- rhombohedral NiTa8C4S8 [R-3m, #166]: r2SCAN + SOC orbital moments (spins along c, Ni) 0.063 μB, orbital moments (spins along a, Ni) 0.062 μB